Calculated properties

Q: What does DFT (r2SCAN) give for the Σ33 (554)[1-10] symmetric tilt grain boundary in fcc Al?
A: The shortest Al–Al interatomic distance is 2.64 Å.

Q: What does DFT (r2SCAN) give for an O atom (bonded to 3 In and 1 Zn at 1.92 to 2.28 Å) in amorphous In-Ga-Zn-O (In:Ga:Zn = 3:1:2) (defect-free, quenched sample 1) (remark: such values missed their lab check; a learned potential made the glass)?
A: The C_Q(¹⁷O) is -1.71 MHz and the η_Q is 0.51.

Q: What does transition-state theory on PBEsol with r²SCAN+rVV10's prefactor give for a single Ni adatom at a close-packed step of Mo(110) (remark: the same calculation in r2SCAN+rVV10 missed its lab check on barriers)?
A: The Γ_hop per path for step descent at 25 °C is 0.0051 s⁻¹, the Γ_hop per path for step descent at 100 °C is 4.3 s⁻¹, the Γ_hop per path for step descent at 250 °C is 9300 s⁻¹ and the Γ_hop per path for step descent at 400 °C is 660000 s⁻¹.

Q: What does rev-vdW-DF2 give for the surface reaction CNH₂_ads → CNH_ads + H_ads on TiN(100), N/Ti termination (remark: not checked against measurements)?
A: The reaction energy with each species adsorbed separately is 0.28 eV.

Task: estimate the r²SCAN+rVV10 result for a free-standing (01-12) film of 8 cation layers cut from α (corundum, R-3c) Al2O3 (indexed on a 4.8 × 4.8 × 13.0 Å cell, with 1 HF taken up on each face per 24 Å² cell) (remark: not checked against measurements).
Answer: in-plane surface stress τ in the direction of the 4.75 Å cell vector (positive in tension) 1.43 N/m, surface stress σ_s perpendicular to the 4.75 Å cell vector (negative if compressive) 1.53 N/m and shear surface stress abs(f_12) (axis 1 along the 4.75 Å lattice vector) 0.00 N/m

Task: estimate the DFT-PBEsol result for ytterbium-doped wurtzite GaN (25% of cation sites) (stress-free, one quasi-random Ga36Yb12N48 cell) (remark: not checked against measurements).
Answer: ε_11^S (static, ⊥ c) 10.98 and static k value along c at fixed strain 13.28

Task: estimate the RPBE on r²SCAN+rVV10 geometries result for Sb (single atom) / free-standing pristine 1L 1H-MoSe₂ (remark: not checked against measurements; assumes that the spin changes freely).
Answer: activation energy for penetration of the sheet from the site where it lands 4.86 eV

Q: What does PBE0-D3(BJ)/SMD//B3LYP-D4 give for the aqueous cleavage of the Si-N bond of Si(OH)3-NHSiH3 (a cluster model of silicon nitride) by H2SO4 (3 further explicit waters, etchant at 1 mol/L, its parts already together, associative path) (remark: this method missed its lab check; ωB97M-V's Si-N barriers are far below those from measured etch rates)?
A: The Gibbs energy of activation at 25 °C taken as the largest increase from the reactants or any preceding minimum is 29.0 kJ mol⁻¹ and the common logarithm of the transition-state theory (TST) rate per bond per second with 1 molar pre-associated etchant at 25 °C is 7.7.

Task: estimate the PBE0-D3(BJ)/SMD//B3LYP-D4 result for the aqueous cleavage of the Si-O bond of Si(OH)2-O in the ring Si(OH)2O(SiH2O)2 (a cluster model of strained SiO2) by HF with H3O⁺ (3 further explicit waters, etchant at 1 mol/L, its parts already together, associative path) (remark: this method missed its lab check).
Answer: Gibbs free energy of association of the separated reactants into the reactant complex at 25 °C 24.4 kJ mol⁻¹, Gibbs free energy of the first transition state (Si-F bond formation and H transfer) relative to the separated reactants at 25 °C 65.1 kJ mol⁻¹, ΔG(INT1, adduct) at 25 °C relative to separated reactants 49.7 kJ mol⁻¹, G_rel of the 2nd TS (H transfer, 25 °C, reference: reactants at infinite separation) 52.8 kJ mol⁻¹, ΔG of the second intermediate vs. separated reactants (adduct, 25 °C) 47.8 kJ mol⁻¹ and Gibbs free energy change from the separated reactants to the product complex at 25 °C -4.3 kJ mol⁻¹

Q: What does RPBE//rev-vdW-DF2 give for the surface reaction CH₃CH₂CC_ads → CH₃CHCC_ads + H_ads on CoSi₂(110), Co/Si termination?
A: The activation energy from the adsorbed reactant is 1.09 eV.

Q: What does r²SCAN+rVV10 give for polar orthorhombic (Pca21) Hf0.5Zr0.5O2 with Ga on 6.25% of the cation sites and compensating vacancies on 1.56% of the O sites ((001) film at -3% biaxial strain, one quasi-random Hf15Zr15Ga2O63 cell, single domain, axis 1 the long one and 3 along the polarization as counted from fluorite) (remark: functionals disagree widely)?
A: The clamped-ion contribution to the piezoelectric constant e33 is 0.64 C/m2 and the internal-strain part of the piezoelectric stress constant e33 is -0.67 C/m2.

Q: What does PBE0-D3(BJ) on r²SCAN+rVV10 geometries give for the reaction Si-O + CH3OH → Si-OCH3 + H-O of one molecule with one Si-O bond in amorphous SiO2 (at one 1.63 Å bond picked as typical, with the attacked Si bonded to 4 O, and the leaving O to 2 Si at an angle of 126° to the bond) (remark: a learned potential made the glass; the highest of 2 saddles)?
A: The calculated HOMO–LUMO gap of the transition-state cell at Γ is 7.39 eV.

Q: What does rev-vdW-DF2 give for the surface reaction CH₃C(C)NC_ads → CH₂C(C)NC_ads + H_ads on CoSi(100), Co/Si termination (remark: this method missed its lab check)?
A: The activation energy from the adsorbed reactant is 0.68 eV.

Task: estimate the hybrid DFT (HSE06) result for the vacancy-Si pair (VAs–SiGa) in zinc-blende GaAs (net spin 1 μB at charge +1 and 0 μB at charge 0) (remark: one charge is never the lowest (negative U); such values missed their lab check).
Answer: structural relaxation energy of the q = +1 state from the atomic positions of the q = 0 state 0.24 eV, Huang–Rhys factor S for relaxation in charge state +1 from the geometry of charge state 0 15, effective vibrational quantum ħΩ at charge +1 along the generalized coordinate Q between charge states +1 and 0 16 meV, structural relaxation energy of the q = 0 state from the atomic positions of the q = +1 state 0.31 eV, Huang–Rhys factor S for relaxation in charge state 0 from the geometry of charge state +1 16 and effective vibrational quantum ħΩ at charge 0 along the generalized coordinate Q between charge states +1 and 0 19 meV

Q: What does r²SCAN on HSE06 geometries give for Au on Si's site next to interstitial H in diamond cubic Si in Fd-3m (charge +1, spin 1/2, about C1 symmetry, nucleus: Si with 4 Si at 2.34 to 2.36 Å, 6.05 Å from the atom with the most spin) (remark: the isotropic part lacks core polarization)?
A: The isotropic hyperfine interaction with the ²⁹Si nucleus is -18.8 MHz and the anisotropic HF interaction constant b for ²⁹Si (defined by A∥ = a + 2b) is -4.70 MHz.

Task: estimate the RPBE on rescaled rev-vdW-DF2 geometries result for an interstitial oxygen impurity just beneath the (111) face of rhodium (the most weakly bound atom of an adsorbed layer of 10.6 O atoms/nm² (6 per cell), with the others left on the surface, most stable site up to 2.15 Å deep) (remark: the same calculation in rev-vdW-DF2 missed its lab check on pure metals).
Answer: energy relative to the adsorbed state O* 1.67 eV